DFT results

DFT-r2SCAN predicts that the (1 3 1) surface plane of C49 TiSi2 (remark: on (131), with the saddle 0.03 eV below the gas) has an E_a(H2(g) dissociative adsorption, r2SCAN) of 0 eV.